{"compound": "Mo3N2", "space_group": "R-3c", "method": "HSE06", "remark": "doubtful: it includes the strain energy of another functional's geometry", "energy of formation [eV/atom]": -0.25}
{"compound": "CdCsN3O6", "space_group": "#146", "system": "point defect H(i)⁰, 33-atom supercell", "method": "HSE06", "computed widest gap near the Fermi level [eV]": 2.635, "computed gap between filled and empty levels [eV]": 2.635, "net spin moment of the cell [μB]": 1, "largest spin moment on one atom [μB]": 0.372}